The reaction Mo(CO)6 → Mo(CO)5* + CO at a full inhibitor layer of methanesulfonic acid (bound by MeSO3H + OH* → CH3SO3* + H2O; 3.4 per nm²), less one molecule per cell, on amorphous SiO2 film surface with an areal OH density of 4.1/nm² (cell footprint 1.45 nm²) was studied in HSE06-D3(BJ)//r2SCAN+rVV10 (remark: not checked against measurements; one patch of a glass that a learned potential made; the slab has a lower form), where its transition-state energy (relative to the separated reactants) equals 0.49 eV, its activation barrier (from the adsorbed state) equals 1.45 eV, its shift of the transition-state energy by the inhibitor (inhibited less uninhibited surface, each at its best site) equals 0.24 eV, its reaction energy (from the separated reactants to the adsorbed products) equals 0.44 eV and its reaction energy (from the separated reactants to the separated products) equals 0.71 eV. The reaction Ru(EtCp)2 → C14H17Ru* + H* (by C-H scission; Ru(EtCp)2 = bis(ethylcyclopentadienyl)ruthenium) at a full inhibitor layer of butanal (bound by butanal → C4H7O* + ½ H2; 4.0 per nm²) on bare tungsten(110) (cell footprint 1.48 nm²) was studied in r2SCAN+rVV10 (remark: not checked against measurements), where its transition-state energy (relative to the separated reactants) equals 1.51 eV, its activation barrier (from the adsorbed state) equals 2.19 eV, its shift of the transition-state energy by the inhibitor (inhibited less uninhibited surface, each at its best site) equals 5.54 eV and its reaction energy (from the separated reactants to the adsorbed products) equals 0.68 eV.